Calculated properties

Task: estimate the PBE0-D3(BJ)//ωB97X-D3(BJ) result for the gas-phase abstraction SiBr4 + SiCl3 → SiBr3 + SiBrCl3 (remark: the same calculation in ωB97M-V missed its lab check on activation energies).
Answer: activation enthalpy at 298 K (from separated reactants, doublet path) 17.3 kJ/mol

Task: estimate the r2SCAN-D4//ωB97X-D3(BJ) result for the gas-phase protolysis MoH2Cp2 + HCl → MoHCp2Cl + H2 (remark: the same calculation in ωB97M-V missed its lab check on activation energies).
Answer: activation enthalpy at 298 K (from separated reactants, singlet path) 95.0 kJ/mol

Task: estimate the ωB97M-V//ωB97X-D3(BJ) result for the gas-phase reaction between MoOCl₃ and H₂ yielding the addition product MoH(OH)Cl₃ (remark: not checked against measurements).
Answer: activation enthalpy at 298 K (from separated reactants, doublet path) 160.6 kJ/mol

Task: estimate the r2SCAN-D4//PBE0-D3(BJ) result for the gas-phase reaction Al(dmap)Cl2 → Al(CH3)Cl2 + CH3N(CH3)CH2CHO (dmap: 1-dimethylamino-2-propoxide) (remark: the same calculation in ωB97M-V missed its lab check on main-group barriers; the saddle lies below the separated products).
Answer: activation enthalpy at 298 K (one step) 268.1 kJ/mol

Task: estimate the PBE0-D3(BJ)//ωB97X-D3(BJ) result for the gas-phase abstraction RhCl3 + H → RhCl2 + HCl (remark: the same calculation in ωB97M-V missed its lab check on activation energies; a ground state's spin is unsure).
Answer: activation enthalpy at 298 K (from separated reactants, quartet path) -175.7 kJ/mol

Q: What does ωB97M-V//PBE0-D3(BJ) give for the gas-phase reaction InH2(NEtMe) → InH3 + MeN=CHMe (remark: not checked against measurements)?
A: The activation enthalpy at 298 K (one step) is 128.1 kJ/mol, the Gibbs energy of activation at 298 K and 1 bar (one step) is 129 kJ/mol, the Gibbs energy of activation at 500 K and 1 bar (one step) is 129 kJ/mol and the Gibbs energy of activation at 700 K and 1 bar (one step) is 129 kJ/mol.

Q: What does ωB97M-V//ωB97X-D3(BJ) give for the gas-phase insertion GeH4 + SiCl2 → GeH3SiHCl2 (remark: this method missed its lab check on activation energies)?
A: The activation enthalpy at 298 K (from separated reactants, singlet path) is 91.0 kJ/mol.

Q: What does CCSD(T)//PBE0-D3(BJ) give for the gas-phase reaction SnH3(tBu) → SnH2 + isobutane (remark: not checked against measurements)?
A: The activation enthalpy at 298 K (one step) is 205.3 kJ/mol.

Q: What does ωB97M-V//ωB97X-D3(BJ) give for TiI₄ + CH₃CH(CH₃)OH → Ti(CH₃CH(CH₃)O)I3 + HI (protonolysis, gas phase) (remark: this method missed its lab check on activation energies)?
A: The activation enthalpy at 298 K (from separated reactants, singlet path) is 10.8 kJ/mol.

Task: estimate the PBE0-D3(BJ)//ωB97M-V result for the gas-phase reaction Pb(OMe)2 → PbH(OMe) + HCHO (remark: not checked against measurements; the saddle lies below the separated products).
Answer: activation enthalpy at 298 K (one step) 121.9 kJ/mol

Q: What does ωB97M-V//PBE0-D3(BJ) give for the gas-phase reaction SrCp2 + HF → SrCpF + CpH (remark: not checked against measurements; the saddle lies below the separated products; the reactants first form a complex; the barrier from the reactants' complex may be much higher)?
A: The activation enthalpy at 298 K (one step, from separated reactants) is -35.2 kJ/mol, the Gibbs energy of activation at 298 K and 1 bar (one step, from separated reactants) is 4 kJ/mol, the Gibbs energy of activation at 500 K and 1 bar (one step, from separated reactants) is 32 kJ/mol and the Gibbs energy of activation at 700 K and 1 bar (one step, from separated reactants) is 60 kJ/mol.

Task: estimate the r2SCAN-D4//ωB97X-D3(BJ) result for the gas-phase reaction H2O + Si(OCH3)(OSiH3)3 → CH3OH + Si(OH)(OSiH3)3 (second reactant: a molecular model of a methoxy group; surface modeled: silica) (remark: not checked against measurements).
Answer: activation enthalpy at 298 K (from separated reactants, singlet path) 71.7 kJ/mol